Calculated properties

DFT-PBE run on vanadium niobium oxide (VNbO₄) [I4₁md], (110)-oriented surface, film 9.4 angstroms in thickness finished: density of states within about 0.2 eV of the Fermi level = 0.396 states/eV per atom, spin polarisation near the Fermi level = 94.79 %, largest spin moment on one atom = 1.770 μB
DFT-PBE run on intermetallic MoCu₂Al [P4/mmm], (110)-oriented surface, film 3.9 angstroms in thickness finished: density of states within about 0.2 eV of the Fermi level = 0.617 states/eV per atom
rVV10 run on TiSnS4 [P2/m], sheet, 1 layer finished: density of states within about 0.2 eV of the Fermi level = 0.134 states/eV per atom
WC run on WP [I41md], (110) surface, 5.7 Å film finished: density of states within about 0.2 eV of the Fermi level = 0.795 states/eV per atom